Within DFT (LDA), Ir in I4/mmm is found to have a density of states N(E) averaged over approximately EF ± 0.2 eV of 1.173 states/eV per atom and a mean Fermi velocity ⟨vF⟩ of 6.614 10⁵ m/s.
ordered Ba0.5Ca0.5 in Cmmm was studied in SG4, where its density of states N(E) averaged over approximately EF ± 0.2 eV equals 1.220 states/eV per atom, its mean Fermi velocity ⟨vF⟩ equals 2.888 10⁵ m/s and its direction-averaged Drude plasma frequency equals 2.615 eV.
Within rVV10, InGa3Te3Se in P3m1 (under biaxial strain of -0.75% in the (0001) plane) is found to have a strain energy of 0.807 meV/atom and an average in-plane normal stress (+ tensile, − compressive) of -0.566 GPa.
Sr4AgAs in P2/m (on the lattice of Ba4AgAs) was studied in r2SCAN+SOC, where its density of states N(E) averaged over approximately EF ± 0.2 eV equals 0.657 states/eV per atom.